Simulation summary

## Cl2O3Sb2Zn [Pnma, No. 62]
HSE06 results
calculated band gap: 5.01 eV